{"formula": "underdense amorphous InGaZnO4 of density 4.75 g/cm³", "case": "O atom (bonded to 2 Ga and 1 Zn at 1.85 to 1.91 Å), defect-free, quenched sample 2", "xc": "r²SCAN", "remark": "such values missed their lab check; a learned potential made the glass", "¹⁷O quadrupolar coupling constant C_Q [MHz]": 5.53, "asymmetry parameter of the nuclear quadrupole interaction": 0.47}